NbS2, neutral V_S in a sheet, 36-atom cell, S-rich
functional: r2SCAN+SOC
remark: doubtful: it includes the strain energy of another functional's geometry
E_f: 1.68 eV

ZrTiO4 (space group I-4m2)
functional: HSE06
remark: doubtful: it includes the strain energy of another functional's geometry
E_mix (ref. TiO2 and ZrO2, both I41/amd): 33.06 meV per atom

CoP3 (space group Im-3), Ni substituting for Co, 1 in 8
functional: PET-OMat-S (machine-learned potential)
substitution energy: 0.70 eV

Zn2SSe (space group R3m)
functional: HSE06@PBE
calculated max. energy gap near EF: 2.347 eV
calculated occupied-unoccupied gap: 2.347 eV

hcp Ag
functional: WC+SOC
calculated electronic band gap: 0.00 eV
lab value: Ag (phase not stated): band gap = 0 eV (a metal, no gap)

InGaSe2 (space group Cm)
functional: r2SCAN+D3(BJ)
lattice parameter along the a axis: 11.02 Å
b lattice parameter: 3.911 Å
lattice parameter c: 5.023 Å
mass density: 5.564 g/cm3
mean distance to the closest neighbouring atom: 2.513 Å
lattice parameter β (conventional cell): 109.2 °

GeSi2(001) surface (space group C2/m), 3.8 Å film, hydrogen-capped
functional: vdW-DF-cx
remark: doubtful: it includes the strain energy of another functional's geometry
excess energy per unit surface area vs. the bulk and free H2 molecules: 0.268 J/m²

CaGaN (space group P4/nmm), O_N, 1 in 8
functional: SevenNet-l3i5 (machine-learned potential)
substitution energy: -3.11 eV

VMnC(100) surface (space group I-4m2), 7.9 Å film
functional: PW91
remark: doubtful: it includes the strain energy of another functional's geometry
surface energy per unit area: 2.02 J/m²

Na2PtC2 (space group P-3m1), (11-20) surface, 4.5 Å film
functional: HSE06@PBE
calculated electronic band gap: 1.55 eV

TiGaSb(100) surface (space group Fdd2), 3.9 Å film
functional: rev-vdW-DF2
electronic density of states near the Fermi level (within about 0.2 eV): 0.645 states/eV per atom

TiTa2NbC4(11-20) surface (space group R3m), 6.3 Å film
functional: PET-OMAD-S (machine-learned potential)
surface energy per unit area: 3.60 J/m²

Pb3ZrTi2O9 (space group P4mm), neutral O vacancy (site 2 of 6), 30-atom cell, from the pure elements
functional: MACE-MPA-0+D3(BJ) (machine-learned potential)
E_f: 4.85 eV

HfSnSi2O8 (space group P-1)
functional: PBE
Hf–neighbour distance averaged over the 6 closest atoms: 2.073 Å

HfZrCN(11-20) surface (space group R3m), 9.7 Å film
functional: SevenNet-0 (machine-learned potential)
surface energy per unit area: 2.53 J/m²

PtNi6 (space group C2/m), (100) surface, 9.9 Å film
functional: PET-OMat-S (machine-learned potential)
surface energy per unit area: 2.39 J/m²

CsPbBrCl2 perovskite (space group P4/mmm)
functional: r2SCAN
formation energy from the elements: -1.70 eV atom⁻¹

zinc-blende TiC (space group F-43m)
functional: HSE06
calculated electronic band gap: 1.10 eV

CsPbBr3 (space group I4/mcm)
functional: PBEsol
formation energy from the elements: -1.42 eV atom⁻¹

W2MoS6 (space group Cm)
functional: r2SCAN+D3(BJ)
average interlayer spacing: 6.168 Å

In3GaO6 (space group R3)
functional: PBEsol
volume per atom: 11.9 Å³ per atom

ScGa3O6 (space group R3)
functional: PBE
lattice parameter along the a axis: 5.142 Å
lattice parameter c: 13.86 Å

WC-type MoN(11-20) surface, 7.1 Å film
functional: LDA
electronic density of states near the Fermi level (within about 0.2 eV): 0.656 states/eV per atom

Ba2Sr2Hf3ZrO12 (space group P4mm)
functional: PBEsol
formation energy from the elements: -3.44 eV atom⁻¹